At the ωB97M-V//r2SCAN+rVV10 level, the reaction Ru(tmm)(CO)3 → Ru(tmm)(CO)2* + CO (Ru(tmm)(CO)3 = tricarbonyl(trimethylenemethane)ruthenium) on OH-terminated monoclinic HfO2(-111) (2.3 terminal and 2.3 bridging OH nm⁻²) (in-plane cell area 1.31 nm²) (remark: not checked against measurements) shows a reaction energy from the separated reactants to the adsorbed products of 0.12 eV, a ΔE_rxn (separated reactants → separated products) of 0.30 eV and a reaction energy for desorption of the gaseous product of 0.18 eV.